When SrLaTi2O6 (I-42m) is calculated with AM05, the electronic DOS in a window of about ±0.4 eV centered on the Fermi energy is 0.283 states/eV per atom.
When a zinc-for-aluminum substitution ($\mathrm{Zn_{Al}}$) in Zr$_2$AgAl (No. 123) (1 of 8 replaced) is calculated with DFT-PBEsol, the electronic DOS in a window of about ±0.4 eV centered on the Fermi energy is 0.749 states/eV per atom.
We ran GFN1-xTB (tight binding) on NbW$_3$S$_3$Se$_5$ (No. 8) and found that its electronic DOS in a window of about ±0.4 eV centered on the Fermi energy is 0.376 states/eV per atom.
When Co substituting for Mn in MnPt7 (I4/mmm) (1 in 4) is calculated with DFT-HSE06, the electronic DOS in a window of about ±0.4 eV centered on the Fermi energy is 0.652 states/eV per atom, the DOS spin polarization near E$_F$ is -20.88 %, the M$_{tot}$ per cell is 7.485 μ_B and the maximum local spin moment is 4.514 μ_B.
We ran DFT-PBEsol on U$_2$Ni$_{12}$P$_7$ (No. 174) (remark: doubtful) and found that its electronic DOS in a window of about ±0.4 eV centered on the Fermi energy is 1.022 states/eV per atom.
We ran DFT-HSE06 on a neutral missing palladium atom ($\mathrm{V_{Pd}}$) (12-fold site) in MgPd$_7$Sb$_2$As$_2$ (No. 12) (48-atom simulation cell) and found that its electronic DOS in a window of about ±0.4 eV centered on the Fermi energy is 0.373 states/eV per atom.
When C substituting for N in Hf2ZrAgN (P2/m) (1 in 6) is calculated with DFT-r2SCAN, the electronic DOS in a window of about ±0.4 eV centered on the Fermi energy is 0.467 states/eV per atom.
When Cs$_2$WClBr$_5$ (No. 107) is calculated with r2SCAN+SOC, the electronic DOS in a window of about ±0.4 eV centered on the Fermi energy is 0.675 states/eV per atom.
We ran DFT-PBEsol on Fe$_2$CoGe (No. 216) and found that its electronic DOS in a window of about ±0.4 eV centered on the Fermi energy is 0.632 states/eV per atom, its DOS spin polarization near E$_F$ is -0.96 % and its maximum local spin moment is 2.666 μ_B.
When Y substituting for Ru (site 1 of 2) in 9R-BaRuO3 (R-3m) (1 in 6) is calculated with DFT-PBEsol, the electronic DOS in a window of about ±0.4 eV centered on the Fermi energy is 0.593 states/eV per atom.
We ran GAM on a neutral missing yttrium atom ($\mathrm{V_{Y}}$) in YRh$_2$Zn$_3$ (No. 191) (36-atom simulation cell) and found that its electronic DOS in a window of about ±0.4 eV centered on the Fermi energy is 0.617 states/eV per atom.
We ran DFT-PBEsol on LaPtGe$_3$ (No. 10) and found that its electronic DOS in a window of about ±0.4 eV centered on the Fermi energy is 0.331 states/eV per atom.
When a neutral missing hafnium atom ($\mathrm{V_{Hf}}$) (site 4 of 4) in Hf$_4$Ti$_2$CN$_5$ (No. 156) (48-atom simulation cell) is calculated with DFT-r2SCAN, the electronic DOS in a window of about ±0.4 eV centered on the Fermi energy is 0.286 states/eV per atom.
We ran mBEEF on SnGe$_{13}$C$_2$ (No. 8) and found that its electronic DOS in a window of about ±0.4 eV centered on the Fermi energy is 0.092 states/eV per atom.
We ran SOGGA11 on neutral rhodium on the titanium site ($\mathrm{Rh_{Ti}}$) in HfTiRh$_6$ (No. 123) (32-atom simulation cell) and found that its electronic DOS in a window of about ±0.4 eV centered on the Fermi energy is 0.905 states/eV per atom.
We ran r2SCAN+SOC on Hf substituting for Nb (site 1 of 2) in monoclinic Nb6C5 (C2/m) (1 in 18) and found that its electronic DOS in a window of about ±0.4 eV centered on the Fermi energy is 0.322 states/eV per atom.